r²SCAN+rVV10 run on Ge(100)-(2×1) with every dimer capped by one OH and one H, the OH groups aligned on one side of the row, surface O atom (bonded to Ge, and to Hf of the adsorbate; level with the adsorbate-free surface's top heavy atom) beside the adsorbed product of the step O-H* + Hf(NEtMe)4 → O-Hf(NEtMe)3* + HNEtMe, adsorbed at a surface density of 0.78 × 10¹⁴ per cm² (remark: the product may have lower forms) finished: O-Ge bond distance = 1.76 Å, O(surface)-Hf(adsorbate) bond distance = 1.95 Å
r²SCAN+rVV10 run on (101)-oriented α-cristobalite SiO2 with a single-silanol surface concentration of 4.9 × 10¹⁴ cm⁻², O atom (in C6H20GeHfN3O3; bonded to Ge and Hf; accepting an H bond from O) of the adsorbed product of the step Ge-O-H* + Hf(NMe2)4 → Ge-O-Hf(NMe2)3* + HNMe2 (earlier: GeCl4 binds at O-H and loses Cl as HCl, then H2O replaces the grafted group's Cl with OH, releasing HCl (three times)), adsorbed at a surface density of 0.61 × 10¹⁴ per cm² (remark: the product may have lower forms) finished: O-Ge bond distance = 1.75 Å, O-Hf bond distance = 2.03 Å, H···A distance as acceptor A in O–H···A = 1.71 Å, height along the surface normal, measured from the adsorbate-free slab's topmost heavy atom = 1.0 Å
r²SCAN+rVV10 run on bare GeO2 rutile (110) surface, surface O atom (bonded to 2 Ge; level with the surface's top heavy atom; one of 6 alike) finished: O-Ge bond distance = 1.79 Å